{"formula": "La2O7Sc2Sr", "sg": "I4/mmm", "xc": "PBE", "volume [Å³/atom]": 14.5}
{"formula": "monoclinic sodium yttrium chloride", "sg": "P21/c", "xc": "HSE06", "computed least direct gap [eV]": 6.67}
{"formula": "AuCa2Sb", "sg": "Fm-3m", "xc": "HSE06 with spin-orbit coupling", "computed band gap [eV]": 0.11}
{"formula": "I6La6O5", "sg": "Pmm2", "xc": "r2SCAN+rVV10", "density [g/cm³]": 5.93, "energy above competing phases [meV/atom]": 11, "cohesive energy [eV/atom]": 5.72}